DFT results

Co2PtNiAl4 (P4/mmm), (110) surface, 9.9 Å film | PBEsol | vacuum work function 5.0 eV
(10$\bar{1}$0)-oriented hexagonal MoSiC$_2$ surface (P6$_3$mc), 13.4 Å film | PET-OMAD-S (machine-learned potential) | surface energy per unit area 1.7 J/m^2
tetragonal MoGeSi (I4mm), neutral vacancy on the Ge sublattice (V$_\text{Ge}$), 27-atom cell | PBE | N(E) within ~0.4 eV of E$_F$ 0.405 states/eV per atom
rhombohedral SnHfO$_3$ (R$\bar{3}$), freestanding sheet, 1 layer | r2SCAN+rVV10 | CBM depth below vacuum 1.9 eV
orthorhombic Al$_2$In$_2$P$_2$AsSb (Pmm2) | PW91 (remark: doubtful: it includes the strain energy of another functional's geometry) | heat of formation -0.3 eV/atom
MoAl5 (P-1), Zn substituting for Al (next to 9 Al and 3 Mo), 1 in 30 | PBE | N(E) within ~0.4 eV of E$_F$ 0.221 states/eV per atom
(110)-oriented face-centered cubic Li surface, 10.7 Å film | PBEsol | calculated VBM–CBM gap 0.0 eV; vs observed: bulk Li (phase not stated): band gap 0 eV (a metal, no gap)
monoclinic Ti$_2$SiGe (P2$_1$/m), neutral vacancy on the Ti sublattice (V$_\text{Ti}$) (site 4 of 4), 32-atom cell, from the pure elements | PBE (remark: doubtful: it includes the strain energy of another functional's geometry) | E$_f$ 2.2 eV